Computed values

Q: What does HSE06 give for cubic ordered Al₀.₂₅Ga₀.₇₅Sb (P-43m)?
A: The calculated Eg^dir is 0.613 eV.

Q: What does LDA give for Lu2GaAlO6 (C2/m)?
A: The calculated Eg^dir is 4.011 eV.